Task: estimate the HSEsol result for Ag2Al2Te3Se (C2).
Answer: calculated min. direct gap 2.01 eV, calculated band gap including spin-orbit coupling 1.85 eV, ρ 5.37 g cm⁻³ and decomposition energy (negative if stable) 11 meV atom⁻¹

Task: estimate the r²SCAN result for Ag2SnSeS2 (Cc, #9).
Answer: calculated min. direct gap 0.31 eV

Task: estimate the HSE result for AgGa5Te8 (P-42m).
Answer: calculated min. direct gap 1.08 eV

Task: estimate the HSE result for M'-GdTaO4.
Answer: calculated min. direct gap 6.08 eV

Experiment gives Li2PdO2 (Immm) a density of 4.85 g/cm³ (Li2CuO2 type, single crystal, X-ray density, single-crystal X-ray diffraction).
Task: estimate the HSE result for Li2PdO2 (Immm, #71).
Answer: calculated min. direct gap 3.79 eV, ρ 4.93 g cm⁻³ and decomposition energy (negative if stable) -96 meV atom⁻¹

Task: estimate the HSE result for ZnGaPS (R3m, #160).
Answer: calculated min. direct gap 2.59 eV

Task: estimate the r²SCAN result for TaNbO4 (I4_1/a, #88).
Answer: calculated min. direct gap 0.70 eV

Q: What does HSE give for KPd2O3 (R-3m, #166)?
A: The calculated min. direct gap is 2.25 eV, the ρ is 5.02 g cm⁻³ and the decomposition energy (negative if stable) is -68 meV atom⁻¹.